moissanite-6H (SiC), input structure: variant 2 in space group P63mc
functional: GGA-PBEsol
remark: doubtful: it includes the strain energy of another functional's geometry
E − E(R3m): -0.23 meV atom⁻¹